{"compound": "ScNb₃C₄", "space_group": "Cmmm", "method": "r²SCAN", "resistivity at 300 K of a square wire 8 nm wide in r2SCAN, with any correction for spin-orbit coupling [μΩ cm]": 33.5, "Drude lifetime of the electrons at 300 K in r2SCAN, with any correction for spin-orbit coupling [fs]": 6.5, "phonon-limited resistivity at 77 K by Ziman's formula in r2SCAN, with any correction for spin-orbit coupling [μΩ cm]": 2.86, "plasma energy in r2SCAN [eV]": 5.16, "rise of the phonon-limited resistivity with temperature at 300 K in r2SCAN, with any correction for spin-orbit coupling [% per K]": 0.440, "ratio of the highest to the lowest resistivity by direction in r2SCAN, with any correction for spin-orbit coupling": 1.15}
{"compound": "Ti₃InC₂ MAX phase", "method": "r²SCAN", "resistivity at 300 K of a square wire 8 nm wide in r2SCAN, with any correction for spin-orbit coupling [μΩ cm]": 22.5, "Drude lifetime of the electrons at 300 K in r2SCAN, with any correction for spin-orbit coupling [fs]": 28.6, "phonon-limited resistivity at 77 K by Ziman's formula [μΩ cm]": 1.28, "plasma energy in r2SCAN, with any correction for spin-orbit coupling [eV]": 3.47, "rise of the phonon-limited resistivity with temperature at 300 K in r2SCAN, with any correction for spin-orbit coupling [% per K]": 0.441, "ratio of the highest to the lowest resistivity by direction in r2SCAN, with any correction for spin-orbit coupling": 3.92}
{"compound": "Y₂RuCd", "space_group": "P4/mmm", "method": "r²SCAN", "resistivity at 300 K of a square wire 8 nm wide in r2SCAN, with any correction for spin-orbit coupling [μΩ cm]": 24.2, "Drude lifetime of the electrons at 300 K in r2SCAN, with any correction for spin-orbit coupling [fs]": 10.7, "phonon-limited resistivity at 77 K by Ziman's formula in r2SCAN, with any correction for spin-orbit coupling [μΩ cm]": 4.02, "plasma energy in r2SCAN, with any correction for spin-orbit coupling [eV]": 4.78, "rise of the phonon-limited resistivity with temperature at 300 K in r2SCAN, with any correction for spin-orbit coupling [% per K]": 0.346, "ratio of the highest to the lowest resistivity by direction": 1.57}
{"compound": "La3As2Se", "space_group": "Immm", "method": "r²SCAN", "resistivity at 300 K of a square wire 8 nm wide in r2SCAN, with any correction for spin-orbit coupling [μΩ cm]": 42.3, "Drude lifetime of the electrons at 300 K in r2SCAN, with any correction for spin-orbit coupling [fs]": 17.0, "phonon-limited resistivity at 77 K by Ziman's formula [μΩ cm]": 3.62, "plasma energy in r2SCAN, with any correction for spin-orbit coupling [eV]": 3.64, "rise of the phonon-limited resistivity with temperature at 300 K in r2SCAN, with any correction for spin-orbit coupling [% per K]": 0.356, "ratio of the highest to the lowest resistivity by direction in r2SCAN, with any correction for spin-orbit coupling": 1.05}
{"compound": "Nb₃GaSi", "space_group": "Cmmm", "method": "r²SCAN", "resistivity at 300 K of a square wire 8 nm wide in r2SCAN, with any correction for spin-orbit coupling [μΩ cm]": 55.4, "Drude lifetime of the electrons at 300 K in r2SCAN, with any correction for spin-orbit coupling [fs]": 15.4, "phonon-limited resistivity at 77 K by Ziman's formula in r2SCAN, with any correction for spin-orbit coupling [μΩ cm]": 4.54, "plasma energy in r2SCAN, with any correction for spin-orbit coupling [eV]": 3.00, "rise of the phonon-limited resistivity with temperature at 300 K in r2SCAN, with any correction for spin-orbit coupling [% per K]": 0.378, "ratio of the highest to the lowest resistivity by direction": 1.23}
{"compound": "MoRu7", "space_group": "P-6m2", "method": "r²SCAN", "resistivity at 300 K of a square wire 8 nm wide in r2SCAN, with any correction for spin-orbit coupling [μΩ cm]": 17.6, "Drude lifetime of the electrons at 300 K in r2SCAN, with any correction for spin-orbit coupling [fs]": 9.8, "phonon-limited resistivity at 77 K by Ziman's formula in r2SCAN, with any correction for spin-orbit coupling [μΩ cm]": 1.40, "plasma energy in r2SCAN, with any correction for spin-orbit coupling [eV]": 6.19, "rise of the phonon-limited resistivity with temperature at 300 K in r2SCAN, with any correction for spin-orbit coupling [% per K]": 0.381, "ratio of the highest to the lowest resistivity by direction": 1.26}
{"compound": "RbGa7", "space_group": "R-3m", "method": "r²SCAN", "resistivity at 300 K of a square wire 8 nm wide in r2SCAN, with any correction for spin-orbit coupling [μΩ cm]": 116.3, "Drude lifetime of the electrons at 300 K in r2SCAN, with any correction for spin-orbit coupling [fs]": 6.8, "phonon-limited resistivity at 77 K by Ziman's formula in r2SCAN, with any correction for spin-orbit coupling [μΩ cm]": 22.76, "plasma energy in r2SCAN, with any correction for spin-orbit coupling [eV]": 2.53, "rise of the phonon-limited resistivity with temperature at 300 K in r2SCAN, with any correction for spin-orbit coupling [% per K]": 0.348, "ratio of the highest to the lowest resistivity by direction": 15.01}
{"compound": "CaLaZn₁₀", "space_group": "Pmmm", "method": "r²SCAN", "resistivity at 300 K of a square wire 8 nm wide in r2SCAN, with any correction for spin-orbit coupling [μΩ cm]": 22.5, "Drude lifetime of the electrons at 300 K in r2SCAN, with any correction for spin-orbit coupling [fs]": 9.7, "phonon-limited resistivity at 77 K by Ziman's formula in r2SCAN, with any correction for spin-orbit coupling [μΩ cm]": 4.08, "plasma energy in r2SCAN, with any correction for spin-orbit coupling [eV]": 4.81, "rise of the phonon-limited resistivity with temperature at 300 K in r2SCAN, with any correction for spin-orbit coupling [% per K]": 0.350, "ratio of the highest to the lowest resistivity by direction in r2SCAN, with any correction for spin-orbit coupling": 2.65}
{"compound": "La₂Pd₁₅Ag₂", "space_group": "R3̄m", "method": "r²SCAN", "resistivity at 300 K of a square wire 8 nm wide in r2SCAN, with any correction for spin-orbit coupling [μΩ cm]": 74.1, "Drude lifetime of the electrons at 300 K in r2SCAN, with any correction for spin-orbit coupling [fs]": 8.3, "phonon-limited resistivity at 77 K by Ziman's formula in r2SCAN, with any correction for spin-orbit coupling [μΩ cm]": 12.30, "plasma energy in r2SCAN, with any correction for spin-orbit coupling [eV]": 3.16, "rise of the phonon-limited resistivity with temperature at 300 K in r2SCAN, with any correction for spin-orbit coupling [% per K]": 0.345, "ratio of the highest to the lowest resistivity by direction in r2SCAN, with any correction for spin-orbit coupling": 1.21}
{"compound": "Nb₃Mo₂Ru", "space_group": "P3̄m1", "system": "spin-orbit: if heavy", "method": "r²SCAN", "resistivity at 300 K of a square wire 8 nm wide in r2SCAN, with any correction for spin-orbit coupling [μΩ cm]": 19.7}
{"compound": "Nb7B4C4", "space_group": "Immm", "method": "r²SCAN", "resistivity at 300 K of a square wire 8 nm wide in r2SCAN, with any correction for spin-orbit coupling [μΩ cm]": 36.7, "Drude lifetime of the electrons at 300 K in r2SCAN, with any correction for spin-orbit coupling [fs]": 12.0, "phonon-limited resistivity at 77 K by Ziman's formula in r2SCAN, with any correction for spin-orbit coupling [μΩ cm]": 2.92, "plasma energy in r2SCAN, with any correction for spin-orbit coupling [eV]": 3.83, "rise of the phonon-limited resistivity with temperature at 300 K in r2SCAN, with any correction for spin-orbit coupling [% per K]": 0.420, "ratio of the highest to the lowest resistivity by direction in r2SCAN, with any correction for spin-orbit coupling": 3.34}
{"compound": "YRhGa", "space_group": "Pnma", "method": "r²SCAN", "resistivity at 300 K of a square wire 8 nm wide in r2SCAN, with any correction for spin-orbit coupling [μΩ cm]": 35.7, "Drude lifetime of the electrons at 300 K [fs]": 7.46, "phonon-limited resistivity at 77 K by Ziman's formula in r2SCAN, with any correction for spin-orbit coupling [μΩ cm]": 9.18, "plasma energy in r2SCAN [eV]": 3.70, "rise of the phonon-limited resistivity with temperature at 300 K in r2SCAN, with any correction for spin-orbit coupling [% per K]": 0.349, "ratio of the highest to the lowest resistivity by direction in r2SCAN, with any correction for spin-orbit coupling": 6.09}
{"compound": "ScMg₂Zn", "space_group": "I4/mmm", "method": "r²SCAN", "resistivity at 300 K of a square wire 8 nm wide in r2SCAN, with any correction for spin-orbit coupling [μΩ cm]": 30.9, "Drude lifetime of the electrons at 300 K in r2SCAN, with any correction for spin-orbit coupling [fs]": 21.1, "phonon-limited resistivity at 77 K by Ziman's formula in r2SCAN, with any correction for spin-orbit coupling [μΩ cm]": 2.30, "plasma energy in r2SCAN, with any correction for spin-orbit coupling [eV]": 3.85, "rise of the phonon-limited resistivity with temperature at 300 K in r2SCAN, with any correction for spin-orbit coupling [% per K]": 0.368, "ratio of the highest to the lowest resistivity by direction": 1.00}
{"compound": "Y₃RuCu₂", "space_group": "P3̄m1", "system": "spin-orbit: if heavy", "method": "r²SCAN", "resistivity at 300 K of a square wire 8 nm wide in r2SCAN, with any correction for spin-orbit coupling [μΩ cm]": 29.8}
{"compound": "CrB-type ZrSi", "method": "r²SCAN", "resistivity at 300 K of a square wire 8 nm wide in r2SCAN, with any correction for spin-orbit coupling [μΩ cm]": 32.4, "Drude lifetime of the electrons at 300 K in r2SCAN, with any correction for spin-orbit coupling [fs]": 27.1, "phonon-limited resistivity at 77 K by Ziman's formula in r2SCAN, with any correction for spin-orbit coupling [μΩ cm]": 1.29, "plasma energy in r2SCAN, with any correction for spin-orbit coupling [eV]": 3.67, "rise of the phonon-limited resistivity with temperature at 300 K in r2SCAN, with any correction for spin-orbit coupling [% per K]": 0.403, "ratio of the highest to the lowest resistivity by direction": 1.31}
{"compound": "MgZr₅N₆", "space_group": "C2/m", "method": "r²SCAN", "resistivity at 300 K of a square wire 8 nm wide in r2SCAN, with any correction for spin-orbit coupling [μΩ cm]": 34.9, "Drude lifetime of the electrons at 300 K in r2SCAN, with any correction for spin-orbit coupling [fs]": 6.4, "phonon-limited resistivity at 77 K by Ziman's formula [μΩ cm]": 1.92, "plasma energy in r2SCAN, with any correction for spin-orbit coupling [eV]": 5.70, "rise of the phonon-limited resistivity with temperature at 300 K in r2SCAN, with any correction for spin-orbit coupling [% per K]": 0.441, "ratio of the highest to the lowest resistivity by direction in r2SCAN, with any correction for spin-orbit coupling": 1.69}